OH-terminated amorphous HfO2 (6.7 OH nm⁻²), reaction O-H* + HfCpCl3 → O-HfCl3* + CpH (HfCpCl3 = trichloro(cyclopentadienyl)hafnium) at a full inhibitor layer of butanethiol (bound by BuSH + OH* → C4H9S* + H2O; 3.3 per nm²), 1.19 nm² cell, gas at 10 Pa
functional: transition-state theory on r2SCAN+rVV10
remark: not checked against measurements; an unconfirmed saddle; one patch of a glass that a learned potential made; with estimated vibrations
log10 of the frequency factor for reaction of the adsorbed molecule in s⁻¹ at 250 °C: 13.1
log k (base 10, k in s⁻¹) for the surface reaction from the adsorbed state at 250 °C: -7.9